Crystal	Symmetry	Case	Method	Remark	Net spin moment of the cell [μB]	Largest spin moment on one atom [μB]
Ta₂O₅	No. 59	substitutional cerium on the tantalum site, with 25% cerium	PBEsol+U	doubtful: the moment doesn't fit the electron count, so bands are partly filled on this k-mesh	0.786	0.212